| formula | case | functional | remark | quadrupole coupling C_Q of ⁷¹Ga [MHz] |
|---|---|---|---|---|
| reduced-density amorphous InGaZnO₄ (ρ = 5.53 g cm⁻³) | Ga atom (bonded to 5 O at 1.91 to 2.19 Å), defect-free, quenched sample 2 | HSE06 on r²SCAN geometries | such values missed their lab check; a learned potential made the glass | 9.9 |